{"formula": "Ta₃NbAs₄", "sg": "C2, No. 5", "xc": "mBEEF", "remark": "doubtful: it includes the strain energy of another functional's geometry", "energy of mixing from NbAs and TaAs in the I41md structure [meV/atom]": -1.514}